First-principles data

With r²SCAN, we obtain for Al substituting for Sc in zinc-blende ScN [F-43m] (1 in 16) an energy of substitution of 1.09 eV. Calculations on Al substituting for Si (site 1 of 4) in ZrTi2PtSi4 [Pm] (1 in 16) with optB88-vdW (remark: doubtful: it includes the strain energy of another functional's geometry) yield an energy of substitution of -0.39 eV. With PET-OMat-S (machine-learned potential), we obtain for Ni substituting for Li in antifluorite Li2S (1 of 32 replaced) an energy of substitution of 2.70 eV. Calculations on C substituting for N (next to 2 Al and 2 Ga) in GaAl2N3 [Cmc2_1, orthorhombic] (1 of 18 replaced) with PBEsol+D3(BJ) (remark: doubtful: it includes the strain energy of another functional's geometry) yield an energy of substitution of 4.67 eV. With SevenNet-l3i5 (machine-learned potential), we obtain for Pd substituting for Ni in NiAl [R-3m, rhombohedral] (+1.6% equibiaxial strain in (0001) ∥ cubic {111}, replacing 1 in every 16) an energy of substitution of -0.35 eV. Calculations on Sb substituting for Mo in TaMoS4 [P-6m2, hexagonal] (1 of 4 replaced) with optB88-vdW (remark: doubtful: it includes the strain energy of another functional's geometry) yield an energy of substitution of 5.05 eV. With GGA-PBE, we obtain for Zn substituting for Al (site 1 of 3) in GaAl3O6 [R3, rhombohedral] (1 of 12 replaced) (remark: doubtful: it includes the strain energy of another functional's geometry) an energy of substitution of 6.02 eV. Calculations on P substituting for O (site 1 of 3) in monoclinic Ga2O3 (1 of 18 replaced) with GGA-PBE yield an energy of substitution of 5.75 eV.